monoclinic HfO2, complex formed by a H interstitial and substitutional Ta on the Hf site by r2SCAN -> association energy (> 0 is attractive) for Ta_Hf (q = +1) + H_i (q = +1) ⇌ (Ta_Hf-H_i) (q = +2) -0.14 eV, association energy (> 0 is attractive) for Ta_Hf (q = +1) + H_i (q = -1) ⇌ (Ta_Hf-H_i) (q = 0) 0.63 eV, association energy (> 0 is attractive) for Ta_Hf (q = 0) + H_i (q = -1) ⇌ (Ta_Hf-H_i) (q = -1) 0.24 eV, association energy (> 0 is attractive) for Ta_Hf (q = -1) + H_i (q = -1) ⇌ (Ta_Hf-H_i) (q = -2) -0.10 eV